Simulation summary

r2SCAN+rVV10 predicts that the etch step (*Ge)2(*GeF)GeF + MeOH(g) → (*Ge)2(*GeF)Ge(OCH3) + HF(g) (MeOH replacing F) on fluorine-passivated Ge(100)-2×1 surface with one fluorine atom on each dimer atom (1.28 nm² supercell) (remark: its k-points omit Γ, so the gap may be too wide) has a vacuum-referenced energy of the slab's lowest unoccupied state after reaction and desorption of any volatile product of -5.41 eV.

HSE06-D3(BJ)//r2SCAN+rVV10 gives the etch step (*Si)(*SiH)2Si• + NF3(g) → (*Si)(*SiH)2SiF + NF2(g) (the dangling bond taking F from NF3) on H-Si(110) surface with each top Si atom singly terminated (1.25 nm² supercell) (remark: its k-points omit Γ, so the gap may be too wide) a vacuum-referenced energy of the slab's lowest unoccupied state after reaction and desorption of any volatile product of -3.18 eV.